formula & space group & method & result \\
\hline
CrP5O15 & #7 & r²SCAN+U+rVV10 shifted to the HSE06 gap & refractive index at 589 nm (along b) 1.41; refractive index at 589 nm (at 13° from c) 1.57; refractive index at 589 nm (at 32° from a) 1.77 \\
C26H32F2S2 & #2 & r²SCAN+rVV10 shifted to the HSE06 gap & refractive index at 589 nm (at 45° from c) 1.62; refractive index at 589 nm (at 37° from b) 1.89; refractive index at 589 nm (at 46° from a) 2.34 \\
BaCuBr5 & C2/c & r²SCAN+rVV10 shifted to the HSE06 gap & refractive index at 589 nm (at 32° from c) 1.87; refractive index at 589 nm (at 56° from a) 1.85; refractive index at 589 nm (along b) 3.57 \\
MoNaF6 & #12 & r²SCAN+U shifted to the HSE06 gap & refractive index at 589 nm (at 47° from a) 1.53; refractive index at 589 nm (at 12° from c) 1.54; refractive index at 589 nm (along b) 1.55 \\
Li2NiCoP2O8 & #11 & r²SCAN+U shifted to the HSE06 gap & refractive index at 589 nm (along b) 1.72; refractive index at 589 nm (along c) 1.73; refractive index at 589 nm (along a) 1.73 \\
Pb4IF7 & #63 & r²SCAN shifted to the HSE06 gap + spin-orbit coupling & refractive index at 589 nm (along a) 2.15; refractive index at 589 nm (along b) 2.09; refractive index at 589 nm (along c) 2.17 \\
C8H20N6NiS2 & P-1 & r²SCAN+rVV10 shifted to the HSE06 gap & refractive index at 589 nm (at 39° from a) 1.61; refractive index at 589 nm (at 40° from b) 1.83; refractive index at 589 nm (at 51° from a) 1.90 \\
NpAg2Tl2Se4 & #12 & r²SCAN+rVV10 shifted to the HSE06 gap & refractive index at 589 nm (at 31° from b) 3.52; refractive index at 589 nm (at 30° from c) 3.54; refractive index at 589 nm (nearly perpendicular to the bc plane) 3.76 \\